gas-phase reaction ReEt(CO)5 → Re(CO)5 + Et by a collision-limit estimate on ωB97M(2)//PBE0-D3(BJ) (remark: not checked against measurements) → log10 of an upper bound on the high-pressure rate constant in s⁻¹ (200 °C) -6.4, log10 of an upper bound on the high-pressure rate constant in s⁻¹ (300 °C) -1.9, log10 of an upper bound on the high-pressure rate constant in s⁻¹ (400 °C) 1.2
gas-phase reaction In(NEt2) → In + NEt2 by a collision-limit estimate on ωB97M-V//PBE0-D3(BJ) (remark: not checked against measurements; spin-orbit coupling is treated only roughly) → log10 of an upper bound on the high-pressure rate constant in s⁻¹ (200 °C) -9.6, log10 of an upper bound on the high-pressure rate constant in s⁻¹ (300 °C) -5.0, log10 of an upper bound on the high-pressure rate constant in s⁻¹ (400 °C) -1.8
gas-phase reaction BMe2(OtBu) → BMe(OtBu) + Me by a collision-limit estimate on PBE0-D3(BJ) (remark: not checked against measurements) → log10 of an upper bound on the high-pressure rate constant in s⁻¹ (200 °C) -25.8, log10 of an upper bound on the high-pressure rate constant in s⁻¹ (300 °C) -18.0, log10 of an upper bound on the high-pressure rate constant in s⁻¹ (400 °C) -12.6
gas-phase reaction WOCl4(NCMe) → WOCl4 + MeCN, NCMe: acetonitrile by a collision-limit estimate on PBE0-D3(BJ) (remark: not checked against measurements) → log10 of an upper bound on the high-pressure rate constant in s⁻¹ (200 °C) 10.1, log10 of an upper bound on the high-pressure rate constant in s⁻¹ (300 °C) 11.2, log10 of an upper bound on the high-pressure rate constant in s⁻¹ (400 °C) 12.0
the gas-phase reaction Mo(vtms)(CO)5 → Mo(CO)5 + SiMe3(vinyl), vtms: vinyltrimethylsilane by a collision-limit estimate on ωB97M-V//PBE0-D3(BJ) (remark: not checked against measurements) → log10 of an upper bound on the high-pressure rate constant in s⁻¹ (200 °C) 6.0, log10 of an upper bound on the high-pressure rate constant in s⁻¹ (300 °C) 8.4, log10 of an upper bound on the high-pressure rate constant in s⁻¹ (400 °C) 10.1
gas-phase reaction Zn(dmap)2 → Zn(dmap) + dmap, dmap: 1-dimethylamino-2-propoxo by a collision-limit estimate on r²SCAN-D4//PBE0-D3(BJ) (remark: not checked against measurements) → log10 of an upper bound on the high-pressure rate constant in s⁻¹ (200 °C) -19.7, log10 of an upper bound on the high-pressure rate constant in s⁻¹ (300 °C) -12.5, log10 of an upper bound on the high-pressure rate constant in s⁻¹ (400 °C) -7.4
gas-phase reaction ZnCl(hfac) → ZnCl + hfac, hfac: hexafluoroacetylacetonato by a collision-limit estimate on PBE0-D3(BJ) (remark: not checked against measurements) → log10 of an upper bound on the high-pressure rate constant in s⁻¹ (200 °C) -24.8, log10 of an upper bound on the high-pressure rate constant in s⁻¹ (300 °C) -17.0, log10 of an upper bound on the high-pressure rate constant in s⁻¹ (400 °C) -11.5
gas-phase reaction Ti(SiH3)(NMe2)3 → Ti(SiH3)(NMe2)2 + NMe2 by a collision-limit estimate on PBE0-D3(BJ) (remark: not checked against measurements) → log10 of an upper bound on the high-pressure rate constant in s⁻¹ (200 °C) -15.9, log10 of an upper bound on the high-pressure rate constant in s⁻¹ (300 °C) -9.5, log10 of an upper bound on the high-pressure rate constant in s⁻¹ (400 °C) -5.0
gas-phase reaction TaF4(SH) → TaF4 + SH by a collision-limit estimate on CCSD(T)//PBE0-D3(BJ) (remark: not checked against measurements) → log10 of an upper bound on the high-pressure rate constant in s⁻¹ (200 °C) -18.4, log10 of an upper bound on the high-pressure rate constant in s⁻¹ (300 °C) -12.1, log10 of an upper bound on the high-pressure rate constant in s⁻¹ (400 °C) -7.7
gas-phase reaction IrCp(C2H4)(CO) → IrCp(C2H4) + CO by a collision-limit estimate on r²SCAN-D4//PBE0-D3(BJ) (remark: not checked against measurements) → log10 of an upper bound on the high-pressure rate constant in s⁻¹ (200 °C) -12.9, log10 of an upper bound on the high-pressure rate constant in s⁻¹ (300 °C) -7.5, log10 of an upper bound on the high-pressure rate constant in s⁻¹ (400 °C) -3.7
gas-phase reaction SnMe3(iBu) → SnMe3 + iBu by a collision-limit estimate on PBE0-D3(BJ) (remark: not checked against measurements) → log10 of an upper bound on the high-pressure rate constant in s⁻¹ (200 °C) -10.0, log10 of an upper bound on the high-pressure rate constant in s⁻¹ (300 °C) -4.7, log10 of an upper bound on the high-pressure rate constant in s⁻¹ (400 °C) -1.1
gas-phase reaction AlCpCl2 → AlCpCl + Cl by a collision-limit estimate on CCSD(T)//PBE0-D3(BJ) (remark: not checked against measurements) → log10 of an upper bound on the high-pressure rate constant in s⁻¹ (200 °C) -34.7, log10 of an upper bound on the high-pressure rate constant in s⁻¹ (300 °C) -25.7, log10 of an upper bound on the high-pressure rate constant in s⁻¹ (400 °C) -19.4
gas-phase reaction MgCl → Mg + Cl by a collision-limit estimate on PBE0-D3(BJ) (remark: not checked against measurements) → log10 of an upper bound on the high-pressure rate constant in s⁻¹ (200 °C) -21.4, log10 of an upper bound on the high-pressure rate constant in s⁻¹ (300 °C) -15.2, log10 of an upper bound on the high-pressure rate constant in s⁻¹ (400 °C) -10.8
gas-phase reaction BI2 → BI + I by a collision-limit estimate on ωB97M(2)//PBE0-D3(BJ) (remark: not checked against measurements) → log10 of an upper bound on the high-pressure rate constant in s⁻¹ (200 °C) -7.9, log10 of an upper bound on the high-pressure rate constant in s⁻¹ (300 °C) -3.9, log10 of an upper bound on the high-pressure rate constant in s⁻¹ (400 °C) -1.1
gas-phase reaction ZrCl4 → ZrCl3 + Cl by a collision-limit estimate on ωB97M-V//PBE0-D3(BJ) (remark: not checked against measurements) → log10 of an upper bound on the high-pressure rate constant in s⁻¹ (200 °C) -34.9, log10 of an upper bound on the high-pressure rate constant in s⁻¹ (300 °C) -25.8, log10 of an upper bound on the high-pressure rate constant in s⁻¹ (400 °C) -19.4
gas-phase reaction Fe(CO)4(NCMe) → Fe(CO)4 + MeCN, NCMe: acetonitrile by a collision-limit estimate on ωB97M-V//PBE0-D3(BJ) (remark: not checked against measurements; unsure, as CCSD(T) disagrees; a ground state's spin is unsure) → log10 of an upper bound on the high-pressure rate constant in s⁻¹ (200 °C) 9.9, log10 of an upper bound on the high-pressure rate constant in s⁻¹ (300 °C) 11.5, log10 of an upper bound on the high-pressure rate constant in s⁻¹ (400 °C) 12.6